Calculated properties

According to r2SCAN, an In atom (with a share of the trapped electrons; neighbours O at 2.15, 2.15 and 2.22 Å; nearest metal Zn at 2.67 Å; 3.53 Å from the defect) at interstitial H (charge -1; as a hydroxyl; nearest metals Zn at 2.4 Å, In at 2.5 Å, Zn at 2.5 Å, Zn at 2.9 Å and Ga at 3.1 Å) in InGaZnO₄ in a low-density amorphous state at 4.75 g/cm³ (remark: such values missed their lab check, which had only other elements; a learned potential made the glass; metals trap two of the electrons, and in HSE06 such forms are almost never as stable as charge +1) has a ¹¹⁵In quadrupolar coupling constant C_Q of -294 MHz and an asymmetry parameter of the nuclear quadrupole interaction of 0.56.